First-principles data

When a Pt_Si-Na_i pair in c-Si (charge 0, spin 1/2, about C1 symmetry, nucleus: Si with 4 Si at 2.35 to 2.36 Å, 5.93 Å from the atom with the most spin) is calculated with r²SCAN on HSE06 geometries (remark: the ground state is unsure; the isotropic part lacks core polarization), the Si-29 contact hyperfine constant is -25.2 MHz and the axial component b of the ²⁹Si hyperfine tensor (A∥ = a + 2b) is -3.86 MHz.
When an Ag_Si center in 4H-SiC in P63mc, #186 (4H polytype, charge +1, spin 1, on the hexagonal site of Si, about C1 symmetry, nucleus: Si with 4 C at 1.85 to 1.89 Å, 1.85 Å from the atom with the most spin) is calculated with r²SCAN on HSE06 geometries (remark: the isotropic part lacks core polarization), the Si-29 contact hyperfine constant is 10.5 MHz and the axial component b of the ²⁹Si hyperfine tensor (A∥ = a + 2b) is -0.28 MHz.